DFT results

Calculations on Cu2Ag (space group Cmcm) (on the lattice of Cu2In) with r²SCAN yield a mean nearest-neighbor separation of 2.606 Å and a mean Ag-site bond distance (CN = 14) of 2.937 Å.